Task: estimate the LAK with a full core hole on r2SCAN geometries result for an O atom (neighbours In at 2.09 Å (which has 6 O), In at 2.14 Å (6 O), In at 2.15 Å (5 O), Zn at 2.15 Å (5 O)) in amorphous In-Ga-Zn oxide (In:Ga:Zn = 2:2:1) (defect-free, quenched sample 2, 1 eV broadening, energy scale calibrated to ZnO's measured peak) (remark: such values missed their lab check; a learned potential made the glass).
Answer: oxygen K-edge photoabsorption onset (defined by σ reaching 0.25 Mb) 531.81 eV, centroid energy of the O K-edge absorption spectrum between 528 and 548 eV 538.22 eV, O K-edge NEXAFS peak position (1st of 2) 533.5 eV and O K-edge absorption peak energy (2nd of 2 peaks) 539.4 eV

Q: What does HSE06 on r2SCAN geometries give for a Zn atom (neighbours O at 1.93, 1.94, 1.96 and 1.99 Å; nearest metal Ga at 3.02 Å; 4.93 Å from the defect) at an O vacancy (charge +1; the missing O was bonded to 2 Ga and 2 Zn; nearest metals Ga at 2.2 Å, Ga at 2.3 Å, Zn at 2.4 Å, Zn at 2.6 Å and Ga at 3.5 Å) in amorphous Ga-Zn oxide (Ga:Zn = 2:1) (remark: a learned potential made the glass; this form is never the stable one in HSE06)?
A: The s-orbital spin population in the atom's PAW sphere is 0.002 electrons, the α minus β p-electron population in the atom's PAW sphere is 0.002 electrons and the local d spin magnetization in the PAW sphere is 0.001 electrons.

Task: estimate the r2SCAN+rVV10 result for the reaction C2H5O* + H2O → EtOH + OH* at a full inhibitor layer of ethanol (bound by EtOH → C2H5O* + ½ H2; 5.7 per nm²) on clean (0001) facet of Ru (lateral cell area: 1.57 nm²).
Answer: H–O separation at the saddle point for the bond that forms 1.28 Å, d_TS(O–H) of the bond cleaved in the reaction 1.14 Å, d_TS(O–Ru) of the bond cleaved in the reaction 2.10 Å, lower bound on ν_imag of the transition state 94 cm⁻¹ and zero-point correction to the TS energy referenced to the separated reactants 0.03 eV

Task: estimate the PBE0-D3(BJ)//ωB97X-D3(BJ) result for the gas-phase dissociative ionization e⁻ + SiH2(NEt2)2 → SiH(NEt2)2 + H⁺ + 2 e⁻ (remark: not checked against measurements).
Answer: thermochemical threshold E_th(0 K) 17.36 eV

Task: estimate the transition-state theory on optB88-vdW//r2SCAN+rVV10 result for the reaction AsH3 → AsH2* + H* (opening one of the surface's Si-Si bonds) on Si(100)-2×1:H, with a single H on every dimer atom (1.18 nm² periodic slab, gas held at 10 Pa) (remark: r2SCAN+rVV10 missed its lab check on sticking probabilities).
Answer: Arrhenius activation energy at 250 °C, relative to the adsorbed state 1.71 eV, log10 k_fwd (k_fwd in s⁻¹, adsorbed reactant) at 250 °C -4.8, log10 of the rate constant of the reverse reaction in s⁻¹ at 250 °C -6.7 and log10 of the reactive sticking coefficient at 250 °C -17.8

Task: estimate the HSE06 result for a defect pair of N incorporated on the O sublattice and an O vacancy (N_O–V_O) in beta-Ga2O3 (C2/m) (charge +2, spin 1/2, on the O site with 4 Ga at a mean 2.01 Å and the O site with 3 Ga at a mean 1.87 Å, about C1 symmetry, nucleus: N with 3 Ga at 1.89 to 1.93 Å, part of the defect and with the most spin).
Answer: ¹⁴N principal hyperfine coupling constant (smallest in magnitude) -3.76 MHz, intermediate-magnitude principal value of the ¹⁴N hyperfine tensor -4.13 MHz, principal ¹⁴N hyperfine coupling constant of largest magnitude 120 MHz and core contribution to A_iso(¹⁴N) -42.0 MHz

Task: estimate the PBEsol on HSE06 geometries result for an O vacancy with added NH (charge +4; 1.3 Å into the amorphous In2O3 from the interface; nearest its centre are O at 0.9 Å, H at 1.4 Å and N at 1.4 Å) in a stack of amorphous HfO2 film on amorphous In2O3 (remark: atoms' shifts narrowly missed their lab check; one small model of the interface; includes a wider rearrangement of the stack; atoms move off their sites; the passivant doesn't stay bonded at the defect).
Answer: defect-induced In 3d BE shift without final-state effects (mean of 2 atoms 3.3 Å from the defect center) 1.02 eV, initial-state O 1s binding energy shift due to the defect, for a single atom 3.3 Å from the defect centre 0.64 eV, initial-state Hf 4f binding energy shift due to the defect, for a single atom 3.3 Å from the defect centre 0.53 eV, defect-induced ΔE_B(O 1s) (initial state, one atom 3.4 Å from the defect center, lower of 2 distinct values there) 0.56 eV, defect-induced O 1s BE shift without final-state effects (one atom 3.4 Å from the defect center, higher signed value of the 2 site types there) 1.02 eV and initial-state In 3d binding energy shift due to the defect, for a single atom 3.5 Å from the defect centre 0.83 eV

Q: What does ωB97M-V//ωB97X-D3(BJ) give for the gas-phase dissociation Ir(OAc)⁺ → Ir + OAc⁺ (rearranged) (remark: not checked against measurements)?
A: The dissociation energy at 0 K is 3.27 eV.

Task: estimate the HSE06 on r2SCAN geometries result for an In atom (neighbours O at 2.09, 2.09, 2.12, 2.20 and 2.47 Å; nearest metal Ga at 3.07 Å; 2.7 Å from the defect) at an O vacancy (charge +1; the missing O was bonded to 3 In and 1 Ga; nearest metals In at 1.6 Å, Ga at 2.0 Å, In at 2.5 Å, In at 2.7 Å and Zn at 3.3 Å) in amorphous In-Ga-Zn oxide (In:Ga:Zn = 3:2:1) (remark: not checked against measurements; a learned potential made the glass; it may ionize in a larger cell; this method's Ga and In couplings were 30 to 70% too small in two measured radicals; the isotropic part lacks core polarization; this form is never the stable one in HSE06).
Answer: A_iso(¹¹⁵In) 237 MHz, ¹¹⁵In hyperfine interaction along the principal axis of weakest coupling 236 MHz, ¹¹⁵In HFCC (intermediate-magnitude principal component) 236 MHz and ¹¹⁵In hyperfine interaction along the principal axis of strongest coupling 240 MHz

Task: estimate the r2SCAN+rVV10 result for a slab model of the orthorhombic Pca21 HfO2 (111) surface (free-standing, 8 cation layers) (polarization along c, H2O adsorbed on both sides, 4 per side per 45 Å² surface cell) (remark: not checked against measurements).
Answer: mean bond distance to the cations for 2-coordinate OH on the positively polarised face 2.17 Å, average Bader charge of OH coordinated to 2 cations on the positively polarized surface -0.70 e, mean bond distance to the cations for 3-coordinate OH on the positively polarised face 2.28 Å, average Bader charge of OH coordinated to 3 cations on the positively polarized surface -0.69 e, average cation–H2O bond length for 1-fold coordinated H2O on the positive polar surface 2.41 Å and average net Bader charge of 1-fold cation-coordinated H2O at the positive polar surface -0.01 e

Q: What does r2SCAN give for a defect pair of P incorporated on the Si sublattice and a H interstitial defect (P_Si–H_i) in β-Si3N4 (charge 0, Cs symmetry, atom: the defect's H, with 1 N as neighbours)?
A: The d(H···N) to the closest acceptor that N–H points towards is 2.25 Å, the N···N separation in the N–H···N contact with the nearest acceptor that the bond faces is 2.97 Å and the N-H···N angle to the nearest acceptor that the N-H bond points toward is 127 °.

Task: estimate the r2SCAN+rVV10 result for a 4-layer stack of InSe in AbbA BccB CbbC BccB stacking (bottom-up stacking notation, uppercase anions) (remark: not checked against measurements).
Answer: per-interface interlayer cohesive energy 14.84 meV/Å^2, electrostatic potential difference (vacuum above minus vacuum below) -1.3 mV and P_2D (out of plane, positive upward) -0.012 pC/m

Q: What does CCSD(T)//PBE0-D3(BJ) give for the gas-phase reaction Sn(NEtMe)2 → Sn(NHMe)(NEtMe) + C2H4 (remark: not checked against measurements)?
A: The Δ‡H at 298 K (one step) is 261.5 kJ/mol.

Q: What does ωB97X-D3(BJ) give for gaseous GeEt2Cl2 (name: dichlorodiethylgermane)?
A: The distance between the central Ge atom and a coordinating C atom is 1.935 Å, the distance between the central Ge atom and a coordinating Cl atom is 2.156 Å, the C–Ge–C interatomic angle is 118 °, the ∠C–Ge–Cl is 108 ° and the Cl–Ge–Cl interatomic angle is 106 °.

Task: estimate the r2SCAN result for a single Au adatom on P21/m AuAl(10-1) with mixed Al/Au termination (ideally cleaved surface, lowest-energy termination, cell angle β = 92°) (remark: not checked against measurements; a lower path may exist; may depend on the cell's size; this ideal face wouldn't be stable in equilibrium).
Answer: effective attempt frequency ν* (Vineyard) for migration across [010] 15 THz and imaginary frequency of the transition state across [010] (absolute value) 0.6 THz

Q: What does PBE0-D3(BJ) on r2SCAN+rVV10 geometries give for the reaction Si-O + H2O → Si-OH + H-O of one molecule with one Si-O bond in ZrSiO4 with an amorphous structure (average of 3 typical bonds) (remark: barely checked against measurements; a learned potential made the glass; probably about 0.2 eV too low, to judge by coupled cluster on molecules; the search is unsure in glasses with a metal; at some sites the attacked bond doesn't fully break; includes the molecule's move from another atom, where it may react more easily; at some sites a higher saddle may lie on the way; at some sites the H passes by way of another atom)?
A: The E_act with respect to the molecule's most favorable state next to the bond is 2.25 eV.